one H substituting for O in amorphous In-Ga-Zn oxide (In:Ga:Zn = 10:1:1), q = -1, d(H–In) = 1.89 Å, 2.13 Å, d$_{min}$(H···O) = 2.48 Å | DFT-r2SCAN (remark: a learned potential made the glass; this method's wavenumbers just missed their lab check) | highest harmonic wavenumber of H: 1252 cm-1 | Bader charge of H: -0.48 e